| Crystal | Case | Functional | Remark | dTS(Si-H), breaking bond [Å] | Transition-state imaginary-mode wavenumber with immobile slab atoms, sign dropped [cm^-1] | net Bader charge on the adsorbate in the activated complex [e] | E_ZPE(TS) − E_ZPE(IS) [eV] |
|---|---|---|---|---|---|---|---|
| dissociation of Si2H6* into SiH3SiH2* and H* on the Si-terminated TaSi2(10-12) surface precovered with 11.8 Si atoms/nm² | cell cross-section 1.53 nm^2 | rev-vdW-DF2 | - | 1.75 | 445 | -0.24 | -0.10 |
| the reaction SiH4* → SiH3* + H* on Ni/Si-terminated NiSi(111) precovered with 8.6 CO per nm² | 1.16 nm² cell | rev-vdW-DF2 | the surface itself rearranges; the layer rearranges into a higher form than its reference, and a lower one may exist; the barrier may be too low, as DFT didn't follow the whole path | 1.94 | 271 | 0.11 | -0.03 |
| the reaction SiHCl3* → SiCl3* + H* on Si-terminated IrSi(011) (axes b < a < c) precovered with 7.6 Cl per nm² | 1.57 nm² cell | rev-vdW-DF2 | the layer rearranges into a higher form than its reference, and a lower one may exist | 1.63 | 108 | 0.03 | -0.05 |
| the reaction Si3H8* → SiH3SiHSiH3* + H* on Co/Si-terminated CoSi(100) precovered with 1.9 (EtCp) per nm² | 1.56 nm² cell | rev-vdW-DF2 | the barrier may be too high, as the path starts above the reactants' lowest state | 2.78 | 443 | -0.30 | -0.08 |
| Si3H8* scission to SiH3SiH2SiH2* + H* over Ni-terminated δ-phase Ni2Si (100) (lattice axes b < a < c) carrying 5.7 preadsorbed CO per nm² | cell cross-section 1.05 nm^2 | rev-vdW-DF2 | the layer rearranges into a higher form than its reference, and a lower one may exist | 2.23 | 373 | 0.07 | -0.04 |